Computed values

(001) facet of monoclinic-phase HfO<sub>2</sub>, fluorinated to 7.6 bridging F per nm², surface Hf atom (bonded to 4 O and 2 F, and to O of the adsorbate; 1.0 Å below the adsorbate-free surface's top heavy atom) beside intact adsorbed H2O2, coverage 0.95 per nm²; PBEsol ΔSCF on r2SCAN+rVV10 geometries (remark: its lab check passed, but had no case like this; one of several forms of this termination; the surface is metastable, as it has a lower form; less sure for a transition metal in a compound); Hf 4f7/2 BE shift from the substrate signal: 0.20 eV